Computed values

[a thermal average over PBEsol's bands (fitted to HSE06's, with spin-orbit coupling)] hexagonal GaTe (space group P63/mmc), carriers: electrons: m*_cond (electrons, HSE06 bands) = 0.280 m_e
[a thermal average over PBEsol's bands (fitted to HSE06's)] NaB3C (space group Pnma), carriers: electrons: m*_cond (electrons, HSE06 bands) = 0.609 m_e
[a thermal average over PBEsol's bands (fitted to HSE06's, with spin-orbit coupling)] YAg3Te3 (space group R-3) (remark: not converged): m*_cond (electrons, HSE06 bands) = 0.311 m_e
[a thermal average over PBEsol's bands (fitted to HSE06's, with spin-orbit coupling)] GaAlSb2 (space group P-4m2): m*_cond (electrons, HSE06 bands) = 0.150 m_e
[a thermal average over PBEsol's bands (fitted to HSE06's)] TiO2-II, carriers: both: m*_cond (electrons, HSE06 bands) = 2.713 m_e, valence-band conductivity effective mass based on HSE06 bands = 1.069 m_e
[a thermal average over PBEsol's bands (fitted to HSE06's)] ordered Mg0.125Zn0.875Se (space group F-43m): m*_cond (electrons, HSE06 bands) = 0.148 m_e
[a thermal average over PBEsol's bands (fitted to HSE06's, with spin-orbit coupling)] CuAlTeSe (space group Cc), carriers: electrons: m*_cond (electrons, HSE06 bands) = 0.161 m_e
[a thermal average over PBEsol's bands (fitted to HSE06's, with spin-orbit coupling)] CdAl3As3Se (space group R3m), carriers: electrons: m*_cond (electrons, HSE06 bands) = 0.259 m_e